BiCl2F [Immm] | HSE | computed band gap 3.66 eV